Simulation summary

formula; symmetry; system; theory; remark; result
Hf5Zr3Si8; Pmm2; at p = 2 GPa; r2SCAN meta-GGA; -; cell volume per atom 18 Å3/atom
Nb3Zr2C2N3; R3m; (11-20) plane strained biaxially by -2%; PET-OMat-S (machine-learned potential); -; cell volume per atom 11 Å3/atom
RuPbSr2O6; P4/mmm; -; SevenNet-0 (machine-learned potential); -; ΔE_f -1.7 eV/atom
CuAu-type BiNa; -; at p = 1.5 GPa; DFT (PBEsol); -; lowest optical phonon frequency at Γ (imaginary shown as negative) 113.1 cm⁻¹
ZrZn4P2Sb2; P4/mmm; -; DFT-LDA; -; ΔE_f -0.1 eV/atom
Pb3SeTe2; C2/c; -; GFN1-xTB (tight binding); -; cell volume per atom 29 Å3/atom
Na6Cl5I; Cmmm; ε_biax = +1.5% in the (001) plane, all other strains zero; HSE06@PBE; -; calculated E_g^dir 5.600 eV
ScSi2NbO8; I-4m2; -; MACE-MPA-0 (machine-learned potential); -; cell volume per atom 11 Å3/atom
Mn5CoPd10Sn4; R-3m; -; DFT (PBE); -; maximum site-projected spin moment 4.010 Bohr magnetons
Mg3SeTe2; C222; -; HSE06@PBE; -; calculated bandgap energy 1.9 eV
CaLa2S4; I-42d; -1% biaxial strain in the (001) plane; DFT (PBEsol); -; (001) out-of-plane strain 0.680 %
Ni6Pt7Co; C2/m; uniaxially strained by +0.5% along [001]; EAM (force field); -; "energy difference ΔE with respect to the unstrained lattice 0.140 meV per atom; σ (uniaxial, tension positive) 0.695 GPa"
Al4P3As; I-42m; -; MACE-MPA-0 (machine-learned potential); -; "C44 60.07 GPa; VRH Poisson's ratio 0.302; Vickers hardness (empirical model) 6.524 GPa; longitudinal sound speed in the polycrystalline material 7.524 km s⁻¹; polycrystalline transverse sound velocity 4.008 km s⁻¹; Debye temperature from elastic wave velocities 481.1 K"
In2Ni3Sb2; C2/m; ε_biax = +3% in the (001) plane, all other strains zero; r2SCAN meta-GGA; -; "electronic DOS in a window of about ±0.2 eV centered on the Fermi energy 0.376 states/eV per atom; energy difference ΔE with respect to the unstrained lattice 20.09 meV per atom; mean in-plane stress (negative in compression) 5.665 GPa"
ZnMgSSe; P3m1; -; PET-OMat-S (machine-learned potential); -; ΔE_f -1.1 eV/atom
ζ′-SnAu5; -; (10-10) plane strained biaxially by -0.8%; MACE-MPA-0 (machine-learned potential); -; "energy difference ΔE with respect to the unstrained lattice 0.407 meV per atom; mean in-plane stress (negative in compression) -0.391 GPa"
Fe3Co2; C2/m; -; MACE-MPA-0 (machine-learned potential); -; bulk modulus 208 GPa
Re; P63/mmc; +1% uniaxial strain along [0001]; DFT (PBE); without LO-TO splitting; maximum zone-center phonon frequency (no LO-TO splitting) 166 cm⁻¹
ScAlN2; R3m; +1.5% biaxial strain in the (10-10) plane, other dimensions held; mBJ; doubtful: the k-points may have missed a band edge, or a crossing of bands; hole eff. mass (directional harmonic avg.) 2.507 mₑ
Pb3La5; P6_3/mcm; (0001) plane strained biaxially by +2.4%; r2SCAN meta-GGA; -; "a 9.815 Å; cell length c 6.988 Å; mass density 7.497 g/cm^3; average nearest-neighbor distance 3.374 Å; shortest bond length from La to its first coordination sphere 3.334 Å; maximum distance from La to its first-shell neighbors 4.245 Å"
Al4PN3; P-43m; -; DFT-LDA; -; "G_Hill 85.88 GPa; E_Hill 219.1 GPa; C11 234.2 GPa; C12 126.9 GPa; C44 117.8 GPa; VRH Poisson's ratio 0.276"
Zr2CSn MAX phase; -; ε_biax = +1.5% in the (0001) plane, all other strains zero; PET-OMat-S (machine-learned potential); -; "energy difference ΔE with respect to the unstrained lattice 7.331 meV per atom; mean in-plane stress (negative in compression) 4.159 GPa"
Sn4PbS5; I4/mmm; same cell size and shape as PbSn4Se5; optB88-vdW; -; calculated bandgap energy 0.4 eV
MoWO6; Amm2; under uniaxial strain of +3% in the [010] direction, other dimensions fixed; DFT-LDA; -; calculated bandgap energy 1.1 eV